r2SCAN ΔSCF on r2SCAN+rVV10 geometries gives a surface Zr atom (bonded to 7 O; 1.6 Å below the adsorbate-free surface's top heavy atom) beside reacted H2S (split into SH (on Zr) and H (on O)) on surface-hydroxylated m-ZrO2(-111) (4.5 OH_br/nm²) (areal coverage of 0.75 per square nanometer) (remark: its lab check passed, but had no case like this; its calibration, in a metal, may not carry over; other products may be lower; less sure for a transition metal in a compound) a core-level Zr 3d5/2 binding energy (from the vacuum level of the adsorbate-free surface, calibrated to one measured line) of 185.89 eV.